Calculated properties

Task: estimate the r2SCAN+rVV10 result for Br6DyLiRb2 [Fm-3m].
Answer: nearest neighbours (Li–Br) 2.67 Å, nearest neighbours (Dy–Br) 2.76 Å and nearest neighbours (Rb–Br) 3.84 Å

Q: What does r2SCAN+rVV10 give for CuPt2F12 [P-1]?
A: The nearest neighbours (Pt–F) is 1.86 Å and the nearest neighbours (Cu–F) is 1.92 Å.